Computed values

crystal  symmetry  system  functional  remark  result
TaNbSi2  R-3m  at 20 GPa  DFT-PBEsol  -  volumetric change -9.438 %
MoCoGe  P-62m  -  PET-OMat-S (machine-learned potential)  -  polycrystalline shear modulus in the Voigt-Reuss-Hill approximation 87.09 GPa; E_Hill 228.7 GPa; elastic stiffness coefficient c11 310.5 GPa; elastic stiffness coefficient c12 127.8 GPa; elastic stiffness coefficient c13 166.3 GPa; elastic stiffness coefficient c33 290.9 GPa
ZnSiN2  R-3m  on the lattice of ZnGeN2  DFT-PBEsol  -  elastic stiffness coefficient c33 357.4 GPa; elastic stiffness coefficient c44 30.36 GPa; VRH Poisson's ratio 0.301; longitudinal sound velocity vl (polycrystalline) 6.858 km/s; transverse acoustic velocity vT in polycrystalline form 3.662 km/s; elastic Debye temperature θD 575.5 K
SnGeSi2O8  Imm2  -  DFT-PBEsol  -  conduction-band effective mass 0.30 m_e
YCe  R-3m  -  PET-OMat-S (machine-learned potential)  -  elastic stiffness coefficient c44 20.88 GPa; VRH Poisson's ratio 0.222; longitudinal sound velocity vl (polycrystalline) 3.196 km/s; transverse acoustic velocity vT in polycrystalline form 1.910 km/s; elastic Debye temperature θD 200.4 K
Al2BAs3  P3m1  -  DFT-PBE  -  elastic stiffness coefficient c33 182.7 GPa; elastic stiffness coefficient c44 41.41 GPa; VRH Poisson's ratio 0.245; empirical Vickers hardness estimate 7.074 GPa; longitudinal sound velocity vl (polycrystalline) 5.942 km/s; transverse acoustic velocity vT in polycrystalline form 3.453 km/s
GaIn5Sb6  P3m1  -  B3LYP  doubtful: the run may have ended in a false, metastable or unconverged electronic or spin state  calculated minimum vertical band gap 0.411 eV
ordered Si0.5Sn0.5  P-3m1  -  DFT-r2SCAN  doubtful: it includes the strain energy of another functional's geometry  E_form 0.27 eV per atom
In2GaY2As  Amm2  under 0.5 GPa  DFT-PBE  -  DOS within ~0.2 eV of EF 0.360 states/eV per atom
Ruddlesden-Popper Ba2PbO4  I4/mmm  -  HSE06@PBE  -  calculated minimum vertical band gap 3.112 eV
SnSiO3  R32  -  DFT-PBE  -  volume per atom 11.5 A^3/atom
Ga2InN3  P3m1  -  HSE06@PBE  -  calculated band gap 1.55 eV